First-principles data

Task: estimate the r2SCAN result for ZnSbAsO6 (space group P-31c).
Answer: bulk over shear modulus 2.30, longitudinal sound speed 6.31 km/s, transverse sound speed 3.31 km/s, mean sound speed 3.70 km/s, Debye temperature 499 K and minimum lattice thermal conductivity 1.5 W/(m K)

Q: What does r2SCAN give for Pt3LaCa2 (space group Cmmm)?
A: The shear modulus is 29.4 GPa, the Young's modulus is 78.6 GPa, the Poisson ratio is 0.34, the density is 10.1 g/cm³, the hydrostatic bulk modulus is 79.7 GPa and the universal anisotropy index is 0.04.

Task: estimate the r2SCAN result for Sc5Ir6Zn (space group Immm).
Answer: states at Fermi level with spin-orbit coupling 0.27 per eV per atom and cohesive energy with spin-orbit coupling 5.95 eV/atom

Q: What does r2SCAN+rVV10 shifted to the HSE06 gap give for Hf2I3Br3 (space group P-62m)?
A: The onset of direct absorption at 10 per μm is 1.09 eV and the efficiency of an ideal solar cell 0.5 μm thick by direct absorption is 14.6 %.